Computed values

vdW-DF2 run on monoclinic Pd5Se(010) surface (space group C2/m), thickness t = 4.3 Å (remark: doubtful: it includes the strain energy of another functional's geometry) finished: E_surf = 0.59 J/m²
PET-OMat-S (machine-learned potential) run on tetragonal Hf4CN(100) surface (space group I4_1md), thickness t = 3.8 Å finished: E_surf = 2.08 J/m²